r²SCAN gives In3As2S [P-3m1] a near-Fermi-level density of states (DOS, window half-width ≈ 0.2 eV) of 0.183 states/eV per atom, an arithmetic mean of the Voigt and Reuss shear moduli of 37.81 GPa, a Young's modulus (Voigt–Reuss–Hill average) of 96.50 GPa, an elastic modulus C11 of 124.2 GPa, an elastic modulus C12 of 47.48 GPa and an elastic modulus C13 of 45.61 GPa.
HSE06 gives TiNb₅ [No. 12] a near-Fermi-level density of states (DOS, window half-width ≈ 0.2 eV) of 1.129 states/eV per atom.
rev-vdW-DF2 gives InSbO₂ [No. 194] a near-Fermi-level density of states (DOS, window half-width ≈ 0.2 eV) of 0.162 states/eV per atom.
BEEF-vdW predicts that RuAu₃ [No. 221] (remark: doubtful) has a near-Fermi-level density of states (DOS, window half-width ≈ 0.2 eV) of 1.438 states/eV per atom.
LAK gives CaPdAl₆ [No. 123] a near-Fermi-level density of states (DOS, window half-width ≈ 0.2 eV) of 0.271 states/eV per atom.
rev-vdW-DF2 predicts that In₂Al [No. 123] has a near-Fermi-level density of states (DOS, window half-width ≈ 0.2 eV) of 0.439 states/eV per atom.
HSE06 gives LaCuAs [No. 194] a near-Fermi-level density of states (DOS, window half-width ≈ 0.2 eV) of 0.681 states/eV per atom, an arithmetic mean of the Voigt and Reuss shear moduli of 58.67 GPa, a Young's modulus (Voigt–Reuss–Hill average) of 144.4 GPa, an elastic modulus C11 of 184.9 GPa, an elastic modulus C12 of 57.48 GPa and an elastic modulus C13 of 50.12 GPa.
PBEsol predicts that Zn₃GaAl [No. 186] (remark: doubtful: the k-mesh, or the interpolation on it, may be too coarse) has a near-Fermi-level density of states (DOS, window half-width ≈ 0.2 eV) of 0.221 states/eV per atom.
r²SCAN gives AuNiSn [No. 129] (in the CuNiSn lattice) a near-Fermi-level density of states (DOS, window half-width ≈ 0.2 eV) of 0.528 states/eV per atom, a Drude plasma energy ħω_p averaged over directions of 6.987 eV, an ωp (basal plane) of 6.867 eV, a Drude plasma energy ħω_p along the c axis of 7.221 eV, a ⟨ρλ⟩ (orientational average) of 8.059 10⁻¹⁶ Ω m² and a product of resistivity and electron mean free path in the ab plane of 7.886 10⁻¹⁶ Ω m².
HSE06 predicts that ZnV₄GaC₂ [No. 187] (in the MgV₄GaC₂ lattice) has a near-Fermi-level density of states (DOS, window half-width ≈ 0.2 eV) of 0.356 states/eV per atom.
r²SCAN predicts that YTi₂Al₆ [No. 191] has a near-Fermi-level density of states (DOS, window half-width ≈ 0.2 eV) of 0.476 states/eV per atom.
r2SCAN+rVV10 predicts that ScPd₅Al₄ [No. 123] has a near-Fermi-level density of states (DOS, window half-width ≈ 0.2 eV) of 0.394 states/eV per atom.
r2SCAN+D3(BJ)-ATM predicts that Ag₂PS₄ [No. 121] has a near-Fermi-level density of states (DOS, window half-width ≈ 0.2 eV) of 0.431 states/eV per atom.
TPSS predicts that LaNbSi₃ [No. 194] has a near-Fermi-level density of states (DOS, window half-width ≈ 0.2 eV) of 0.476 states/eV per atom.
r²SCAN predicts that YPdAl₅ [No. 123] has a near-Fermi-level density of states (DOS, window half-width ≈ 0.2 eV) of 0.286 states/eV per atom.
PBEsol gives YSn₂N₃ [No. 139] a near-Fermi-level density of states (DOS, window half-width ≈ 0.2 eV) of 0.292 states/eV per atom.